Calculated properties

- AgIrBa₂N [P4/mmm], substitutional C impurity at the N site (C_N), 1 in 6: r2SCAN lattice constant a 5.812 Å, lattice constant c 3.790 Å, mean distance from the doped site to its 2 nearest neighbours 1.887 Å, change in volume per atom 0.703 %